DFT results

Sc8Si3AsTe4 (R-3m) | r2SCAN meta-GGA | DOS(E_F) 0.21 per eV per atom
cubic intermetallic La₄RuIn₁₂ (Im3̄m, No. 229) | r2SCAN meta-GGA | R(450 nm) 61 % | R(550 nm) 60 % | R(633 nm) 60 % | R(650 nm) 60 %
tetragonal Ag₂MgSiS₄ (I4̄, No. 82) | r2SCAN meta-GGA | computed band gap 2.26 eV
orthorhombic calcium scandium sulfide (CaSc₂S₄) (Pnma, No. 62) | r2SCAN meta-GGA | modulus of rigidity (G) 40.9 GPa | Young's modulus E 104 GPa | Poisson's ratio ν 0.27 | calculated density 2.95 g/cm^3 | hydrostatic bulk modulus 76.4 GPa | universal elastic anisotropy (A_U) 0.21
orthorhombic C₃H₁₂F₃N (Pnma, No. 62) | r²SCAN+rVV10 | density-of-states mass of conduction electrons 1.1 m_e | N_c at 300 K 2.9e+19 cm^-3 | spacing of the two lowest CBs 0.33 eV | hole effective mass m_h* 14 m_e | density-of-states mass m_d* for holes 15 m_e | hole effective density of states (Nv) at 300 K 1.5e+21 cm^-3
orthorhombic LiAsF₆·H₂O (Imma, No. 74) | r2SCAN meta-GGA | bulk elastic modulus 25 GPa
monoclinic Tl₂UGeTe₄ (P2/m, No. 10) | r²SCAN+rVV10 shifted to the HSE06 gap | b-axis refractive index at 589 nm 3.35 | refractive index (589 nm, nearly ⊥ ab plane) 4.25 | RI at 589 nm (vibration direction 9° from a) 4.44
orthorhombic yttrium rhodium germanide (Y₂Rh₃Ge₅) (Ibam, No. 72) | r2SCAN meta-GGA | average QTAIM charge of Y 1.75 e | average QTAIM charge of Rh -0.90 e | average QTAIM charge of Ge -0.16 e